Simulation summary

α-cristobalite SiO2(101) surface with 4.9 single silanol groups per nm², Hf atom (in C7H20HfN3; bonded to 3 N, and to 2 O of the surface) of the adsorbed product of the step O-Hf(NEtMe)3* + MeNH2 → O-Hf(NHMe)(NEtMe)2* + HNEtMe (earlier: Hf(NEtMe)4 binds at O-H and loses NEtMe as HNEtMe), coverage = 0.61/nm2 | PBEsol ΔSCF on r²SCAN+rVV10 geometries (remark: not checked against measurements; the product may have lower forms; less sure for a transition metal in a compound) | Hf 4f7/2 binding energy shift relative to Hf bonded to 4 N in gas-phase Hf(NEtMe)4: 0.81 eV
N_O in amorphous In-Ga-Zn-O (In:Ga:Zn = 5:1:6), O site with original O–Zn bond lengths of 1.91, 1.93, 1.94 and 1.98 Å, EF at the CBM, referenced to ½N2 and ½O2 | HSE06 hybrid DFT (remark: a learned potential made the glass; not checked against measurements, and a related check on crystals missed; one site in one model) | formation energy in charge state +1: 6.19 eV | formation energy in charge state -1: 4.23 eV